First-principles data

MgAuCu2 in #123, neutral V_Cu, 32-site supercell by AM05 -> density of states within about 0.4 eV of the Fermi energy 0.302 states/eV per atom
Y2Pd3CuGa4 in #115, neutral V_Pd (4-fold site), 30-site supercell by GGA-PBEsol -> density of states within about 0.4 eV of the Fermi energy 0.524 states/eV per atom
ScNbRuRh in #216, neutral V_Ru, 32-site supercell by r²SCAN -> density of states within about 0.4 eV of the Fermi energy 0.757 states/eV per atom
Co3Ni4Cu in #99, Pt_Ni (next to 4 Cu and 8 Ni), x_Pt = 25% by WC -> density of states within about 0.4 eV of the Fermi energy 1.196 states/eV per atom, electron spin polarization in an energy window around EF -55.67 %, M_tot per cell 6.885 μB, maximum site-projected spin moment 1.731 μB
BaZn6Si2 in #123, Cd_Zn (12-fold site), substitution level 1/24 by HSE -> density of states within about 0.4 eV of the Fermi energy 0.231 states/eV per atom
CaCoNiSi2 in #119 by r²SCAN -> density of states within about 0.4 eV of the Fermi energy 0.612 states/eV per atom
TiAu2 in #139 by mBEEF -> density of states within about 0.4 eV of the Fermi energy 0.516 states/eV per atom, electron spin polarization in an energy window around EF 45.31 %, maximum site-projected spin moment 0.445 μB
WRh3 in #194, Cd_Rh, substitution level 1/18 by r²SCAN -> density of states within about 0.4 eV of the Fermi energy 0.669 states/eV per atom
NbW3S2Se6 in #44 by optB88-vdW -> density of states within about 0.4 eV of the Fermi energy 0.352 states/eV per atom
TiAu2Cu in #123, Pt_Au, substitution level 1/16 by GGA-PBEsol (remark: doubtful: the cells may differ in a second way, such as a distortion that only some of them made, so their differences needn't come from the stated change) -> density of states within about 0.4 eV of the Fermi energy 0.706 states/eV per atom, electron spin polarization in an energy window around EF 16.00 %, M_tot per cell 5.103 μB, maximum site-projected spin moment 0.592 μB
antiperovskite Sc3InN in #221 by GGA-PBEsol -> density of states within about 0.4 eV of the Fermi energy 0.455 states/eV per atom
hexagonal hafnium diboride, Nb_Hf, substitution level 1/8 by r2SCAN+SOC -> density of states within about 0.4 eV of the Fermi energy 0.135 states/eV per atom
LiSr2Fe2N3 in #15, neutral V_N (3-fold site), 32-site supercell by vdW-DF -> density of states within about 0.4 eV of the Fermi energy 0.400 states/eV per atom, electron spin polarization in an energy window around EF 2.43 %, M_tot per cell 0.371 μB, maximum site-projected spin moment 1.870 μB
1T-palladium ditelluride by DFT-LDA -> density of states within about 0.4 eV of the Fermi energy 0.491 states/eV per atom
Co4PtNi in Pmm2, neutral Co vacancy (next to 11 Co and 1 Ni), 36-atom cell by r²SCAN -> density of states within about 0.4 eV of the Fermi energy 0.896 states/eV per atom, electron spin polarization in an energy window around EF -67.11 %, M_tot per cell 49 μB, maximum site-projected spin moment 2.011 μB
BaBi3 in #221 by r²SCAN (remark: doubtful) -> density of states within about 0.4 eV of the Fermi energy 0.542 states/eV per atom
Hf4SbAs2P in P-6m2, Bi substituting for Sb, 1 in 4 by HSE -> density of states within about 0.4 eV of the Fermi energy 0.226 states/eV per atom
Sc3SnN2 in P63/mmc, O substituting for N, 1 in 12 by GGA-PBEsol -> density of states within about 0.4 eV of the Fermi energy 0.268 states/eV per atom
MgAu5Ag2 in #12, Zn_Mg, substitution level 1/4 by GGA-PBEsol -> density of states within about 0.4 eV of the Fermi energy 0.279 states/eV per atom
In5N4P in #8, S_N (site 4 of 4), substitution level 1/12 by PBEsol+D3(BJ) -> density of states within about 0.4 eV of the Fermi energy 0.105 states/eV per atom
TiTaNbIr in #216 by r²SCAN -> density of states within about 0.4 eV of the Fermi energy 0.795 states/eV per atom
YAu2 in #139, Cd_Au, substitution level 1/18 by GGA-PBEsol -> density of states within about 0.4 eV of the Fermi energy 0.358 states/eV per atom
Mg2Sc2Ir4B in #139, C_B, substitution level 1/4 by r2SCAN+SOC -> density of states within about 0.4 eV of the Fermi energy 0.276 states/eV per atom
CaAg2ZnF8 in #12, neutral Cu_i, 24-site supercell by GGA-PBEsol -> density of states within about 0.4 eV of the Fermi energy 0.317 states/eV per atom, electron spin polarization in an energy window around EF -35.62 %, M_tot per cell 2.992 μB, maximum site-projected spin moment 0.692 μB